DFT results

crystal; symmetry; case; theory; remark; CBM effective mass [mₑ]
HfZnO₃; R32, #155; +2.25% uniaxial strain along [0001]; WC; -; 0.36
Li₂AlInTe₄; I4̄, #82; -; PBEsol; -; 0.49
NaLaZr₂O₆; I4̄2m, #121; -; PBE; doubtful; 1.22
Pb₆W₂O₁₀Br₃Cl; Amm2, #38; -; PBE; -; 1.61